Computed values

We ran r2SCAN meta-GGA on an O vacancy near the monoclinic-ZrO$_{2}$(001)/amorphous-SiO$_{2}$ interface (0.8 Å into monoclinic ZrO$_{2}$ from interface 2, site bonded to 2 Zr) (remark: one site in one model; the same calculation in HSE06 missed its lab check) and found that its effective Hubbard correlation energy U of the defect at charge +1 is 0.69 eV and its effective Hubbard correlation energy U of the defect at charge 0 is 0.56 eV.